Simulation summary

[r2SCAN] Cr2Pd9Zn (space group No. 123): ΔHf = -0.22 eV atom⁻¹
[r2SCAN] RbNdCr2O8 (space group No. 164): ΔHf = -2.36 eV atom⁻¹